First-principles data

1. Mg2NiN2 (space group C2/m): r²SCAN+rVV10 mean density of states in a window of roughly ±0.2 eV centred on EF 0.145 states/eV per atom
2. TiRh2Ge2 (space group I4/mmm), +2% biaxial strain in the (001) plane: hybrid DFT (HSE06) mean density of states in a window of roughly ±0.2 eV centred on EF 0.430 states/eV per atom, ΔE vs. the undeformed cell 10.67 meV per atom, ⟨σ∥⟩ (tension positive) 5.051 GPa